{"formula": "unpassivated clean GaP(110) surface", "case": "reaction Bi (adatom) + P (top layer) → Bi (top layer) + P (adatom) (incorporation of an adatom), 1.25 nm² simulation cell", "xc": "r2SCAN+rVV10", "remark": "not checked against measurements", "E_inc (negative = favorable) [eV]": 0.90}
{"formula": "clean As-terminated Si(001)-(2×1)", "case": "reaction Bi (adatom) + As (top layer) → Bi (top layer) + As (adatom) (incorporation of an adatom), 2.36 nm² simulation cell", "xc": "rev-vdW-DF2//r2SCAN+rVV10", "remark": "not checked against measurements", "E_inc (negative = favorable) [eV]": 0.55}